DFT results

[r²SCAN+U] Li4Ni3Fe(PO4)4 in Pm: Ni 3d orbital occupancy per atom = 8.2, centroid of the occupied Ni 3d PDOS (E_VBM = 0) = -3.96 eV, Fe 3d orbital occupancy per atom = 6.2, centroid of the occupied Fe 3d PDOS (E_VBM = 0) = -3.20 eV, P 3p orbital occupancy per atom = 1.0, centroid of the occupied P 3p PDOS (E_VBM = 0) = -7.07 eV
[r²SCAN+U] Li6NiBr8 in Fm-3m: Ni 3d orbital occupancy per atom = 8.3, centroid of the occupied Ni 3d PDOS (E_VBM = 0) = -3.23 eV, Br 4p orbital occupancy per atom = 5.7, centroid of the occupied Br 4p PDOS (E_VBM = 0) = -1.59 eV